According to r²SCAN, Bi₂IrO₆ (P4₂/mnm) has a density of 9.25 g/cm³, an energy above competing phases of 57 meV/atom, a cohesive energy of 4.20 eV/atom and a states at Fermi level of 0.17 per eV per atom.
According to optB86b-vdW, CsRbAgSeCl (Cmc2₁) has a density of 4.32 g/cm³ and an energy above competing phases of 40 meV/atom.
According to r²SCAN+rVV10, Lu₂SeS₂ (Immm) has a density of 6.50 g/cm³, an energy above competing phases of 4 meV/atom and a cohesive energy of 5.86 eV/atom.
At the r²SCAN+U level, CuAl₂O₄H (R3̄m) shows a density of 4.32 g/cm³.
In experiments on CaB6 (Pm-3m), the density is 2.49 g/cm³ (cubic). At the r²SCAN+rVV10 level, CaB6 (Pm-3m) shows a density of 2.47 g/cm³, an energy above competing phases of -136 meV/atom and a cohesive energy of 6.19 eV/atom.
According to r²SCAN, bismuth indate (Pnma) has a density of 8.99 g/cm³, an energy above competing phases of 36 meV/atom and a cohesive energy of 4.17 eV/atom.
At the r²SCAN level, Rb₂CaHgF₆ (R3) shows a density of 4.42 g/cm³, an energy above competing phases of 48 meV/atom and a cohesive energy of 3.83 eV/atom.
In experiments on LiHF2 (R-3m), the density is 2.22 g/cm³. According to r²SCAN, lithium hydrogen difluoride (R3̄m) has a density of 2.30 g/cm³, an energy above competing phases of -19 meV/atom and a cohesive energy of 3.88 eV/atom.
At the r²SCAN level, chalcopyrite lithium gallium telluride shows a density of 4.59 g/cm³, an energy above competing phases of -30 meV/atom and a cohesive energy of 2.98 eV/atom.
At the r²SCAN level, Mo₂ReIr₂B₃ (P3m1) shows a density of 13.83 g/cm³, an energy above competing phases of 354 meV/atom, a cohesive energy of 6.54 eV/atom and a states at Fermi level of 0.67 per eV per atom.
At the r²SCAN level, CsY18Au38 (Fmm2) shows a density of 12.15 g/cm³, an energy above competing phases of 34 meV/atom, a cohesive energy of 4.45 eV/atom and a states at Fermi level of 0.36 per eV per atom.
At the r²SCAN level, La3InSe6 (P21212) shows a density of 6.06 g/cm³, an energy above competing phases of -6 meV/atom and a cohesive energy of 4.88 eV/atom.
At the r²SCAN+rVV10 level, Y₄GeSe₈ (F4̄3m) shows a density of 4.76 g/cm³, a cohesive energy of 4.90 eV/atom and a states at Fermi level of 0.213 per eV per atom.
At the r²SCAN+rVV10 level, K₂Ge₂SiO₇ (P4̄2₁m) shows a density of 3.41 g/cm³ and a cohesive energy of 5.13 eV/atom.
According to r²SCAN, LiY₂CuSe₄ (R3m) has a density of 5.05 g/cm³, an energy above competing phases of 13 meV/atom and a cohesive energy of 4.66 eV/atom.
At the r²SCAN level, AgCu₄ZnO₈ (Cm) shows a density of 6.25 g/cm³, an energy above competing phases of 104 meV/atom, a cohesive energy of 3.67 eV/atom and a states at Fermi level of 0.09 per eV per atom.